Calculated properties

Crystal, System, Functional, Remark, "Energy of the transition state less that on the clean surface, both relative to the gas [eV]"
reaction Ru(CH2CHCHCH2)(PhEt)* → Ru(CH2CHCHCH2)* + PhEt* on Ru(0001) precovered with 0.6 PhEt per nm², "1.59 nm² cell, PhEt: ethylbenzene", optB88-vdW//rev-vdW-DF2, the same calculation in rev-vdW-DF2 missed its lab check on clean surfaces' barriers; the clean surface was searched harder than the layer, 0.53
the reaction H2* → 2 H* on Mo(110) precovered with 2.3 PhEt per nm², "1.75 nm² cell, PhEt: ethylbenzene", RPBE//rev-vdW-DF2, the clean surface's cell may differ in width, -0.05
the reaction HCOOH* → CHOH* + O* on Rh(111) precovered with 6.0 CO per nm², 1.01 nm² cell, optB88-vdW//rev-vdW-DF2, the same calculation in rev-vdW-DF2 missed its lab check on clean surfaces' barriers; the clean surface's value is doubtful, 0.01